Calculated properties

compound & case & functional & remark & log₁₀ of the net reaction rate per surface site (s⁻¹) at 150 °C, side reactions ignored & log₁₀ of the net reaction rate per surface site (s⁻¹) at 250 °C, side reactions ignored & log₁₀ of the net reaction rate per surface site (s⁻¹) at 350 °C, side reactions ignored & log₁₀ of the net reaction rate per surface site (s⁻¹) at 450 °C, side reactions ignored \\
\hline
pristine Cu(111) & reaction triazole → C2H2N3* + H* (by N-H scission; triazole = 1,2,4-triazole), 0.88 nm² periodic slab, gas held at 10 Pa & transition-state theory on rev-vdW-DF2//r2SCAN+rVV10 & this method missed its lab check on sticking probabilities; assumes that the H is carried off & -1.2 & -0.8 & -0.6 & -0.3 \\